| Compound | Symmetry | System | Functional | Remark | Result |
|---|---|---|---|---|---|
| HfZr2TiS6O2 | C2 | - | rMS-RPBEl | - | V/N 23 Å³/atom |
| CaTlTeI | R3m | sheet, 3 layers | r2SCAN | doubtful | WF 6.1 eV |
| La₂PdAl₆ intermetallic | P3̄m1 | (101̄0)-oriented surface, film thickness 10.5 Å | r2SCAN+SOC | - | WF 3.0 eV |
| MgYCu2 | Fm-3m | (110) surface, 7.0 Å film | r2SCAN | doubtful | density of states within about 0.2 eV of the Fermi energy 0.586 states/eV per atom |
| layered perovskite K₂ZnF₄ | - | - | r2SCAN+D3(BJ) | - | formation energy per atom -2.9 eV/atom |
| NbW₂ intermetallic | P3̄m1 | (101̄0)-oriented surface, film thickness 3.9 Å | rev-vdW-DF2 | - | specific surface energy 3.6 J/m^2 |
| BaPdAgZn intermetallic | - | (112̄0)-oriented slab, about 9 Å thick, with magnesium in place of the outermost silver | r2SCAN | - | WF 2.9 eV |
| ordered RbTe₀.₅Se₀.₅S₂ | P1 | - | LDA | doubtful | CBM effective mass 0.88 m₀ |
| IrCo | I41/amd | (001) surface, 7.4 Å film | rVV10 | - | density of states within about 0.2 eV of the Fermi energy 1.655 states/eV per atom; degree of spin polarisation around EF -7.81 %; maximum local spin moment 1.319 Bohr magnetons |
| Mg₃Pd₄Al₂ intermetallic | P3̄m1 | (0001)-oriented surface, film thickness 8.4 Å | r2SCAN | - | WF 3.3 eV |
| beta-InSe | P6₃/mmc | Re substitutional on Se, 25% Re-doped | MVS | doubtful | total magnetization of the cell 0.308 Bohr magnetons; maximum local spin moment 0.106 Bohr magnetons |
| V2CrB6 | P6/mmm | (10-10) surface, 17.8 Å film | r2SCAN | doubtful | WF 5.4 eV |